DFT results

| Crystal | Symmetry | System | Method | Remark | Highest-frequency Γ mode without LO–TO splitting [1/cm] |
|---|---|---|---|---|---|
| U2OsC2 | I4/mmm, tetragonal | +1.2% biaxial strain in the (001) plane | r2SCAN | doubtful; without LO-TO splitting | 605 |